According to r²SCAN+rVV10, RaYAuSe3 in Cmcm has an average volume per atom of 27 Å³/atom.
According to r2SCAN, intermetallic HfCrGa2 in Pnma, #62 has an electronic DOS at the Fermi energy of 0.45 per eV per atom.
At the r2SCAN level, intermetallic CaPd3Au in Imma, #74 shows an ε2 at 0.5 eV excluding the intraband (Drude) term of 55, an ε2 at 0.75 eV excluding the intraband (Drude) term of 30, an ε2 at 1 eV excluding the intraband (Drude) term of 23, an ε2 at 1.25 eV excluding the intraband (Drude) term of 22, an ε2 at 1.5 eV excluding the intraband (Drude) term of 21 and an ε2 at 2 eV excluding the intraband (Drude) term of 18.
At the r2SCAN level, the potassium nickel rhodium selenide K2NiRh2Se6 in C2/m, #12 shows a dNN(Ni–Se) of 2.42 Å, a dNN(Rh–Se) of 2.50 Å and a dNN(K–Se) of 3.26 Å.